DFT results

DFT-r2SCAN predicts that BaCu2Se2 (space group P-3m1) has an energy above the convex hull of 88 meV/atom, a cohesive energy of 3.94 eV/atom and a D_calc of 6.18 g cm⁻³. DFT-HSE06 predicts that Ba2SrBiN (space group P4/mmm) has a calculated smallest valence-to-conduction band separation at the same k-point of 0.24 eV and a calculated band gap in the presence of spin-orbit coupling of 0.00 eV. r²SCAN+U gives MnO₅Se (space group C2/c, #15) a dE_g/dP of 48.6 meV/GPa, a calculated dE_g/d ln V of -3.78 eV, a calculated derivative of the smallest direct gap with respect to ln V of -3.71 eV, a slope of ln(magnetic moment) vs. ln(volume) of 0.21 and a bulk modulus B of 77.8 GPa. r²SCAN+U predicts that lithium molybdate(IV) (space group C2/m, #12) has a calculated smallest valence-to-conduction band separation at the same k-point of 1.42 eV. DFT-r2SCAN gives Al₂ZnPd₂Sc (space group P3̄m1, #164) (remark: metallic, and in good metals electrons carry most of the heat) a bulk-to-shear modulus ratio of 2.93, a longitudinal acoustic velocity of 5.12 km s⁻¹, a transverse sound velocity of 2.48 km s⁻¹, a mean sound velocity vm of 2.79 km s⁻¹, a ΘD of 330 K and a κ_min of 0.89 W m⁻¹ K⁻¹. DFT-r2SCAN gives ZnTi₄C₂Sb (space group P6̄m2, #187) an average Ti Bader charge of 1.50 e, an average Zn Bader charge of -0.90 e, an average C Bader charge of -2.10 e and an average Sb Bader charge of -0.89 e. DFT-r2SCAN predicts that Ga₂Ni₁₅Y₂ (space group R3̄m, #166) has a ħω_p of 3.04 eV, an RMS Fermi velocity of 2.26 ×10⁵ m/s, a resistivity–mean free path product (ρλ) of 15.3 ×10⁻¹⁶ Ω m², a ħω_p,min of 2.85 eV, a maximum plasma frequency of 3.39 eV and a ρλ product along the best axis of 12.1 ×10⁻¹⁶ Ω m². DFT-r2SCAN predicts that AlSr₂SbS₅ (space group Cmc2₁, #36) has a me* of 0.68 m0. DFT-r2SCAN gives Fe2ZnGa (space group P4/mmm) an interband imaginary permittivity ε″ at 0.5 eV of 31, an interband imaginary permittivity ε″ at 0.75 eV of 22, an interband imaginary permittivity ε″ at 1 eV of 29, an interband imaginary permittivity ε″ at 1.25 eV of 27, an interband imaginary permittivity ε″ at 1.5 eV of 18 and an interband imaginary permittivity ε″ at 2 eV of 19. DFT-r2SCAN predicts that Zn₂PtPd₉ (space group P4/mmm, #123) has a ħω_p of 4.47 eV, an RMS Fermi velocity of 3.04 ×10⁵ m/s, a resistivity–mean free path product (ρλ) of 9.60 ×10⁻¹⁶ Ω m², a ħω_p,min of 3.36 eV, a maximum plasma frequency of 4.94 eV and a ρλ product along the best axis of 8.27 ×10⁻¹⁶ Ω m². DFT-r2SCAN gives Al₅Ga₃Ba₂ (space group P4̄m2, #115) a Bader volume averaged over Ba sites of 26.3 Å³, a Bader volume averaged over Ga sites of 24.9 Å³ and a Bader volume averaged over Al sites of 20.5 Å³. r²SCAN+rVV10 gives BiRhSr (space group P2₁/m, #11) an E_form of -0.58 eV/atom.